crystal & symmetry & system & method & remark & result \\
\hline
pre-reactive complex for gas-phase ligand exchange between Ta(CH3)2Cl3 and Al(CH3)3 to form Ta(CH3)3Cl2 and Al(CH3)2Cl & - & singlet spin state & PBE0-D3(BJ)//ωB97X-D3(BJ) & not checked against measurements & enthalpy at 298 K relative to the separated reactants -31.2 kJ/mol \\
w-AlN & - & Ge_Al–Ca_Al complex, charge +1, spin 1/2, about C1 symmetry, nucleus: Ca with 5 N at 2.17 to 2.90 Å, part of the defect, 2.21 Å from the atom with the most spin & HSE06 hybrid DFT & the isotropic part lacks core polarization & principal ⁴³Ca hyperfine value (smallest in size) -11.2 MHz; principal ⁴³Ca hyperfine value (middle in size) -11.2 MHz; principal ⁴³Ca hyperfine value (largest in size) -36.1 MHz \\
Nb2N & P-31m, no. 162 & Cr diffusion by exchange with a vacancy, substitutional on the Nb site, paired with V_Nb & PBEsol on r2SCAN geometries & - & magnetic moment of Cr (in the lowest state) 1.10 μB \\
the gas-phase ligand exchange NbF5 + BBr3 → NbBrF4 + BBr2F & - & - & transition-state theory with Eckart tunneling on PW6B95-D3(BJ)//ωB97X-D3(BJ) & not checked against measurements; overstated, as the saddle lies below the reactants & log10 of the rate constant in cm³ molecule⁻¹ s⁻¹ (100 °C, high-pressure limit) -15.1; log10 of the rate constant in cm³ molecule⁻¹ s⁻¹ (200 °C, high-pressure limit) -15.0; log10 of the rate constant in cm³ molecule⁻¹ s⁻¹ (300 °C, high-pressure limit) -15.0; log10 of the rate constant in cm³ molecule⁻¹ s⁻¹ (400 °C, high-pressure limit) -14.9 \\
Nb & Im-3m, no. 229 & substitutional Co on the Nb site at the 1/2⟨111⟩ edge dislocation, b = 1/2⟨111⟩, line direction ⟨112⟩, slip plane (110), defect spacing of 8.0 Å along the line & r2SCAN on PBEsol geometries & this method missed its lab check in other metals & binding energy to the dislocation (positive if they attract) 0.56 eV \\
adsorbed H atom on the Si-terminated Mo3Si(110) surface precovered with 4.4 Cl atoms/nm² & - & simulation cell of 1.35 nm² in the surface plane & RPBE//rev-vdW-DF2 & the same calculation in rev-vdW-DF2 missed its lab check on clean surfaces & formation energy (against H2(g)) -0.06 eV; change in adsorption energy from the clean surface (positive if weaker) -0.13 eV \\
Mo3Al & Pm-3n & Cr3Si-type structure, in shear on (011) along [100], other stresses relaxed & r2SCAN meta-GGA & - & strain normal to the plane (at 21% shear strain) 0.8 %; strain normal to the plane (at 24.5% shear strain) 1.1 %; strain normal to the plane (at 28% shear strain) 1.4 %; strain normal to the plane (at 31.5% shear strain) 1.9 %; strain normal to the plane (at 35% shear strain) 2.4 % \\
monoclinic HfO2 & P21/c & Ca on Hf's site next to interstitial H, net spin 1 μB at charge 0 and 0 μB at charge -1 & HISS & one charge is never the lowest (negative U); this method missed its lab check & transition level above valence band (0/-1) 1.18 eV; transition level below conduction band (0/-1) 5.40 eV \\
indium at the Σ13 (431)[-111] symmetric tilt boundary of body-centered cubic Mo & - & 1 solute atom per 1.01 nm² & DFT (PBEsol) & the same calculation in r2SCAN missed its lab check & segregation energy from a substitutional site in bulk Mo (negative if bound) (most stable site) -0.78 eV \\
amorphous mixed oxide of indium, gallium and zinc in the atomic proportions 5:1:6 & - & metal with a share of the trapped electrons at interstitial H (charge -1; with two electrons trapped on metals) & HSE06 ΔSCF on r2SCAN geometries & not checked against measurements; a learned potential made the glass; without the cell's charged background, about 0.2 eV higher per unit of positive charge; most sites may ionize in a larger cell; some sites aren't minima in HSE06; most sites include a lasting rearrangement of the glass; most sites are probably less stable than at charge +1 & core-level Zn 2p binding-energy shift (relative to its element's mean in the defect-free film, mean over 12 sites where that is Zn) -0.18 eV; core-level Zn 2p binding-energy shift (relative to its element's mean in the defect-free film, lowest of 12 sites where that is Zn) -0.59 eV; core-level Zn 2p binding-energy shift (relative to its element's mean in the defect-free film, highest of 12 sites where that is Zn) 0.33 eV \\
O2 adsorbed on Al-terminated NiAl(100) & - & - & optB88-vdW//rev-vdW-DF2 & the same calculation in rev-vdW-DF2 missed its lab check on binding energies; some starts fell apart, so it may be short-lived & harmonic free energy of adsorption at 10 Pa (200 °C) -2.91 eV; harmonic free energy of adsorption at 10 Pa (300 °C) -2.67 eV; harmonic free energy of adsorption at 10 Pa (400 °C) -2.44 eV \\
dried amorphous SiO2, with strained, exposed Si and 1.4 free OH per nm² & - & reaction O-H* + WF6 → O-WF5* + HF (first ligand exchange), periodic cell with a 1.45 nm² cross section & RPBE//r2SCAN+rVV10 & not checked against measurements; one patch of a glass that a learned potential made & reaction energy (from the separated reactants to the separated products) 0.36 eV; reaction energy (from the separated reactants to the adsorbed products, before desorption) 0.33 eV; desorption energy of the gaseous product 0.03 eV \\
gas-phase abstraction reaction of F atoms with Sn(CH3)4 to give Sn(CH2)(CH3)3 and HF & - & - & PW6B95-D3(BJ)//ωB97X-D3(BJ) & - & reaction enthalpy at 298 K -131.2 kJ/mol \\
ligand redistribution HfH(CH3O)3(g) + SiH4(g) → HfH2(CH3O)2(g) + SiH3OCH3(g) & - & - & transition-state theory with Eckart tunneling on ωB97M-V//ωB97X-D3(BJ) & not checked against measurements & log10 of the rate constant in cm³ molecule⁻¹ s⁻¹ (100 °C, high-pressure limit) -21.3; log10 of the rate constant in cm³ molecule⁻¹ s⁻¹ (200 °C, high-pressure limit) -19.1; log10 of the rate constant in cm³ molecule⁻¹ s⁻¹ (300 °C, high-pressure limit) -18.0; log10 of the rate constant in cm³ molecule⁻¹ s⁻¹ (400 °C, high-pressure limit) -17.3 \\
rhombohedral AlLaO3 & - & vanadium hopping between interstitial positions, path: the lowest for long-range travel along one line, charge +2 & r2SCAN meta-GGA & not checked against measurements & migration barrier 0.94 eV \\
hexagonal La2O3 & P-3m1, no. 164 & Co_La, charge 0, spin 2, about Cs symmetry, nucleus: La with 7 O at 2.37 to 2.83 Å, 3.95 Å from the atom with the most spin, mean of 2 alike & HSE06 hybrid DFT & hardly checked against measurements for such a metal; the isotropic part lacks core polarization & principal ¹³⁹La hyperfine value (smallest in size) 3.23 MHz; principal ¹³⁹La hyperfine value (middle in size) 3.53 MHz; principal ¹³⁹La hyperfine value (largest in size) 5.37 MHz \\